Computed values

Task: estimate the PET-OMAD-S (machine-learned potential) result for RbSrSb in P4/nmm.
Answer: polycrystalline shear modulus in the Voigt-Reuss-Hill approximation 6.73 GPa, aggregate Young's modulus Y (VRH) 17.71 GPa, stiffness matrix element C11 29.60 GPa, stiffness matrix element C12 3.67 GPa, stiffness matrix element C13 12.93 GPa and stiffness matrix element C33 26.65 GPa

Task: estimate the HSEsol result for a (110)-oriented surface of B2 CuGd (slab thickness = 14.6 Å).
Answer: work function Φ 3.14 eV

Task: estimate the DFT-PBEsol result for a (0001)-oriented surface of CrInO₃ in R3̄ (slab thickness = 9.4 Å).
Answer: surface energy 1.07 J/m²

Task: estimate the DFT-r2SCAN result for Ag₄HfW₄Zr₃ in I4mm.
Answer: mass density 12.33 g/cm³, average nearest-neighbor distance 2.824 angstrom, a 4.674 angstrom, c 19.96 angstrom, mean Hf–neighbor distance (14 nearest neighbors) 3.066 angstrom and mean Zr–neighbor distance (14 nearest neighbors) 3.075 angstrom

Q: What does TASK give for AsBSi₂ in I4̄2d?
A: The reciprocal of the direction-averaged inverse hole effective mass is 0.244 mₑ.

Q: What does DFT-HSE06 give for a neutral Pt vacancy (site 1 of 4) in Pt9AuCu2 in P4/mmm (48-atom cell, from the pure elements) (remark: doubtful: it includes the strain energy of another functional's geometry)?
A: The formation energy E_f is 0.76 eV.

Task: estimate the DFT-HSE06 result for a (100)-oriented surface of Co₄Ir₅ in I4/mmm (slab thickness = 7.8 Å) (remark: not the ground state; doubtful: it includes the strain energy of another functional's geometry).
Answer: surface energy 2.44 J/m²

Q: What does PBEsol+DMFT give for L12 Fe₃Pt in Pm3̄m?
A: The max. long-lived d moment (PM state) is 2.265 μ_B and the max. instantaneous d moment is 2.640 μ_B.

Q: What does MN15 give for delafossite YCuO2 in R-3m?
A: The calculated largest spacing between adjacent energy levels near the Fermi level is 5.832 eV and the calculated energy gap between occupied and unoccupied states is 5.832 eV.
Experiment gives YCuO2 (phase not stated) an optical gap of 3.5 eV.

Q: What does rev-vdW-DF2 give for MoS₈TaV₂ in Imm2?
A: The net magnetic moment μ is 0.14 μ_B/atom.

Task: estimate the r²SCAN+rVV10 result for F₃FrMn in Pm3̄m.
Answer: maximum spin magnetic moment on a single atom 4.455 μ_B

Q: What does DFT-HSE06 give for a neutral P monovacancy (V_{P}) in BCo₂LaP in I4mm (pure-element reservoirs, 25-atom supercell) (remark: doubtful: it includes the strain energy of another functional's geometry)?
A: The formation energy E_f is 4.06 eV.

Q: What does DFT-PBEsol give for Cd at the Zn position (Cd_{Zn}) (10-fold site) in Cu₂Zn₁₀Zr in P1̄ (1 out of 20)?
A: The electronic density of states near the Fermi level (within about 0.4 eV) is 0.296 states/eV per atom.

Q: What does HSE12s give for a (100)-oriented surface of Pd₅SiZn₂ in Pbam (slab thickness = 13.4 Å)?
A: The electronic density of states near the Fermi level (within about 0.2 eV) is 0.250 states/eV per atom.

Q: What does DFT-r2SCAN give for CaMgFe6O10 in Amm2?
A: The ΔEf is -1.91 eV/atom.

Task: estimate the DFT-PBEsol result for a (001)-oriented surface of AgAl in Fd3̄m (slab thickness = 4.0 Å) (remark: doubtful: the k-mesh, or the interpolation on it, may be too coarse).
Answer: work function Φ 4.25 eV

Q: What does DFT-r2SCAN give for a (010)-oriented surface of dimanganese boride in Fddd (slab thickness = 3.5 Å)?
A: The net magnetic moment μ is 1.98 μ_B/atom.

Q: What does r²SCAN+D3(BJ) give for the (001) surface of Nb4SbSe8 in F-43m (15.8 Å film)?
A: The surface energy is 0.43 J/m².

Q: What does DFT-HSE06 give for a (100)-oriented surface of Be₂GeP₄Sn in I4̄ (slab thickness = 5.3 Å) (remark: doubtful: the cells may differ in a second way, such as a distortion that only some of them made, so their differences needn't come from the stated change)?
A: The calculated smallest valence-to-conduction band gap at the same k-point is 1.024 eV.

Q: What does r²SCAN+D3(BJ) give for W substituting for Ti in Sr3Ti2AlO9 in P-3m1 (1 in 6)?
A: The electronic density of states near the Fermi level (within about 0.4 eV) is 0.252 states/eV per atom.

Q: What does DFT-r2SCAN give for Ge₃SSe₃Sn in Pm?
A: The highest zone-center phonon frequency of the computed cell is 224.3 1/cm.

Task: estimate the r²SCAN+rVV10 result for a (100)-oriented surface of Cr₂F₈MnZn in C2/m (slab thickness = 3.4 Å) (remark: not the ground state).
Answer: net magnetic moment μ 0.92 μ_B/atom

Q: What does DFT-HSE06 give for Hg substituting for Ag (site 1 of 3) in Y3Ag4InS8 in C2/m (1 in 8) (remark: doubtful)?
A: The total magnetic moment per cell is 0.000 μ_B and the maximum spin magnetic moment on a single atom is 0.000 μ_B.

Task: estimate the PBEsol+DMFT result for a (101̄0)-oriented surface of Ga₂MnNi₃ in P3̄m1 (slab thickness = 10.5 Å).
Answer: max. long-lived d moment (PM state) 3.617 μ_B and max. instantaneous d moment 3.757 μ_B

Q: What does DFT (LDA) give for N at the C position (N_{C}) (site 4 of 6) in C₆Ge₂Si₅Sn₃ in P1 (1 out of 12)?
A: The electronic density of states near the Fermi level (within about 0.4 eV) is 0.165 states/eV per atom.

Q: What does rMGGAC give for a neutral Ag-on-Au antisite (site 4 of 5) in PdAu12Ag3 in P4/mmm (32-atom cell)?
A: The electronic density of states near the Fermi level (within about 0.4 eV) is 0.287 states/eV per atom.

Q: What does PET-OMat-S (machine-learned potential) give for a neutral Li monovacancy (V_{Li}) in Cd₂GaLiS₄ in I4̄2m (pure-element reservoirs, 32-atom supercell)?
A: The formation energy E_f is 3.05 eV.

Task: estimate the DFT-r2SCAN result for a (110)-oriented surface of AgAl₅Co₄ in P4/mmm (slab thickness = 6.0 Å).
Answer: electronic density of states near the Fermi level (within about 0.2 eV) 0.709 states/eV per atom

Task: estimate the DFT-r2SCAN result for Ge at the Si position (Ge_{Si}) (site 4 of 7) in CSi₆ in I4̄m2 (doped with 4.17% germanium).
Answer: a 3.634 angstrom, c 35.98 angstrom, average nearest-neighbor distance at the 4-coordinate dopant site 2.333 angstrom and relative change in mean atomic volume 0.337 %

Task: estimate the OFR2 result for Cl at the Te position (Cl_{Te}) in BiIn₄Te₂ in I4₁/amd (1 out of 8).
Answer: substitution energy E_sub -0.74 eV

Q: What does DFT-PBEsol give for strontium hexafluorogermanate in P312 (remark: doubtful: two programs disagree under PBEsol)?
A: The calculated band-gap energy is 6.12 eV.

Task: estimate the DFT-r2SCAN result for Sc2SbSe in R-3m.
Answer: electronic density of states near the Fermi level (within about 0.4 eV) 0.474 states/eV per atom